Computed values

B and Gd co-doped wurtzite AlN (16.7% and 16.7% of cation sites, respectively), no applied stress, one SQS realization with cell contents Al32B8Gd8N48, uniformly poled (one domain) by HSE (remark: not checked against measurements) -> piezoelectric constant e33 1.66 C/m², piezoelectric constant e31 -0.43 C/m², piezoelectric constant e15 -0.38 C/m², piezoelectric constant e31,f of a clamped film -1.10 C/m²
gas-phase ion-pair formation e⁻ + InMe(NMe2) → InMe⁺ + NMe2⁻ + e⁻ by ωB97M-V//ωB97X-D3(BJ) (remark: not checked against measurements) -> thermochemical threshold energy at 0 K 7.96 eV
H adsorbed on clean Si(111)-2×2 (adatom and rest-atom structure), 2.6 atoms/nm², removal of one surface atom as SiH(g), periodic surface cell, 1.53 nm² in area by RPBE//r2SCAN+rVV10 (remark: not checked against measurements; a rebuilt layer, which a real surface needn't reach; an upper bound) -> removal energy (at the easiest site found, with any ligands taken from the surface) 4.75 eV
reactant complex of the gas-phase reaction HfCpCl3 + Si(OH)3(Si(OH)3) → Hf(Si(OH)3)CpCl2 + SiCl(OH)3, singlet; second reactant: a molecular model of an oxygen vacancy, which is an Si-Si bond; surface modeled: silica by ωB97X-D3(BJ) -> entropy at 298 K and 1 bar relative to the separated reactants -232.2 J/(mol K), Hf-O distance (shorter additional bond between the two reactants) 2.31 Å, Hf-O Mayer bond order (shorter additional bond between the two reactants) 0.40, Hf-O distance (longer additional bond between the two reactants) 2.34 Å, Hf-O Mayer bond order (longer additional bond between the two reactants) 0.33, total Hirshfeld charge on the first reactant's atoms -0.21 e
CH3C(CH2)O adsorbed on N/Ti-terminated TiN(100) by rev-vdW-DF2 -> net Bader charge on the adsorbate -0.65 e, work function change on adsorption (one adsorbate per 1.07 nm²) 0.20 eV, highest harmonic wavenumber of the adsorbate 3139 cm-1
Cu2O(100) surface bearing 5.6 bridging OH groups per nm², representing the native oxide of copper, reaction Mo(C6H6)2 → Mo(C6H6)* + C6H6, A = 1.43 nm², P = 10 Pa by transition-state theory on r2SCAN+rVV10 (remark: this method missed its lab check on sticking probabilities; a higher saddle may lie on the way; a lower path may exist; a structure isn't fully relaxed; an unconfirmed saddle; its electronic state is in doubt; with estimated vibrations) -> log10 of the reaction probability per collision (250 °C) -10.7
inward diffusion of H at the Mo(110) surface, the most weakly bound atom of an adsorbed layer of 14.3 H atoms/nm² (8 per cell), with the others left on the surface, from its most stable site on the surface to that up to 2.15 Å deep, no tunneling by RPBE + harmonic transition-state theory on rescaled rev-vdW-DF2 geometries and vibrations (remark: not checked against measurements; rough, as the saddle is mainly a motion of other atoms; the saddle leads to a state with another adatom moved) -> log10 of the rate constant in s⁻¹ (200 °C) 0.8, log10 of the rate constant in s⁻¹ (300 °C) 2.9, log10 of the rate constant in s⁻¹ (400 °C) 4.4
gas-phase dissociation Ga(allyl)Me → GaMe + allyl by PBE0-D3(BJ)//ωB97X-D3(BJ) (remark: not checked against measurements) -> bond dissociation energy at 0 K 0.82 eV
uncovered monoclinic HfO2 (-111), top Hf atom (originally bonded to 6 O) carrying 2 OiPr (the surface has 2 H on its O atoms), periodic surface cell, 1.31 nm² in area by r2SCAN+rVV10 -> Bader charge of the Hf atom 2.74 e, total Bader charge of the ligands -1.41 e, outward displacement of the Hf atom 0.01 Å, length of the Hf atom's shortest bond to the surface 2.00 Å, number of the Hf atom's remaining bonds to the surface 5
one Ca atom on suspended single-layer 1H-MoS2 with a pair of neighbouring V_S in the upper face by rev-vdW-DF2 on r2SCAN+rVV10 geometries (remark: the same calculation in r2SCAN+rVV10 missed its lab check; a site away from the opening is lower) -> binding energy (at its deepest site, against the free atom, positive if bound) 3.74 eV, energy relative to an adatom on the pristine sheet (at its deepest site) -2.39 eV
gas-phase dissociative electron attachment e⁻ + In(MeCp)Me → In(MeCp) + CH3⁻ by PBE0-D3(BJ)//ωB97X-D3(BJ) (remark: not checked against measurements) -> thermochemical threshold energy at 0 K 0.34 eV
single Cu adatom at a type-A step edge (square microfacet) of Ni(111) by transition-state theory on r2SCAN+rVV10 with RPBE's prefactor (remark: this method missed its lab check on barriers) -> rate per path of descending the step by a hop (25 °C) 1300 s⁻¹, rate per path of descending the step by a hop (100 °C) 90000 s⁻¹, rate per path of descending the step by a hop (250 °C) 1.1e+07 s⁻¹, rate per path of descending the step by a hop (400 °C) 1.6e+08 s⁻¹